formula & space group & system & theory & mean distance from P to 4 Ga neighbours (for the defect's P, 72-site cell, one k-point) [Å] & mean distance from F to 4 Ga neighbours (for the defect's F, 72-site cell, one k-point) [Å] \\
\hline
wurtzite GaN & P63mc & F on N's site next to P on N's site, charge +2, Cs symmetry & PBEsol at r²SCAN's lattice & 2.206 & 2.201 \\